* rhombohedral Al2NP [R3m]: PET-MAD-S 1.6 (machine-learned potential) minimum optical phonon frequency ω_min at the Γ point (imaginary modes negative) 166.1 cm-1
* monoclinic ZrSi3C2Ge2 [Cm]: MACE-MPA-0 (machine-learned potential) minimum optical phonon frequency ω_min at the Γ point (imaginary modes negative) 72.03 cm-1
* RuPdZn2 [Pmm2]: DFT (LDA) minimum optical phonon frequency ω_min at the Γ point (imaginary modes negative) 76.09 cm-1
* cubic ZrBaO3 [Pm-3m], +1.5% (001) biaxial strain, out-of-plane dimension fixed: DFT (LDA) minimum optical phonon frequency ω_min at the Γ point (imaginary modes negative) 85.20 cm-1, average ε∞ 4.930 [expt.: unstrained ZrBaO3 (Pm-3m): electronic permittivity 4]
* monoclinic PbSi2N4 [Pm]: GFN1-xTB (tight binding) minimum optical phonon frequency ω_min at the Γ point (imaginary modes negative) 54.51 cm-1
* tetragonal ordered GaP0.5As0.5 [P-4m2], lattice parameters set to In2PAs values: DFT-PBEsol minimum optical phonon frequency ω_min at the Γ point (imaginary modes negative) 88.65 cm-1
* α-PbO [P4/nmm], -1.5% (001) biaxial strain, out-of-plane dimension fixed: DFT (LDA) minimum optical phonon frequency ω_min at the Γ point (imaginary modes negative) 89.09 cm-1
* orthorhombic ZnEuSiSe4 [Ama2]: PET-OMat-S (machine-learned potential) minimum optical phonon frequency ω_min at the Γ point (imaginary modes negative) 35.65 cm-1
* Bi2O2Se [I4/mmm], -0.8% biaxial strain in the (001) plane: MACE-MPA-0 (machine-learned potential) minimum optical phonon frequency ω_min at the Γ point (imaginary modes negative) 42.67 cm-1
* orthorhombic CoRhRuTa [Pmmm], +3% axial strain in the [010] direction: PET-OMat-S (machine-learned potential) minimum optical phonon frequency ω_min at the Γ point (imaginary modes negative) 116.0 cm-1
* SnSe2, 2D slab: optB88-vdW minimum optical phonon frequency ω_min at the Γ point (imaginary modes negative) 102.1 cm-1
* tetragonal Nb2W2C3 [I4/mmm]: PET-OMat-S (machine-learned potential) minimum optical phonon frequency ω_min at the Γ point (imaginary modes negative) 101.6 cm-1
* alpha-Li2O, biaxial ε∥ = -1%, (111) plane: rigid-ion Morse (force field) minimum optical phonon frequency ω_min at the Γ point (imaginary modes negative) 495.3 cm-1
* hexagonal CaTe [P63/mmc]: vdW-DF-C09 minimum optical phonon frequency ω_min at the Γ point (imaginary modes negative) 91.74 cm-1
* AgCuAl2 [P2/m], -2.4% biaxial strain in the (001) plane: PET-OMAD-S (machine-learned potential) minimum optical phonon frequency ω_min at the Γ point (imaginary modes negative) 95.04 cm-1
* Fe3Sn [Fm-3m]: DFT-r2SCAN minimum optical phonon frequency ω_min at the Γ point (imaginary modes negative) 174.5 cm-1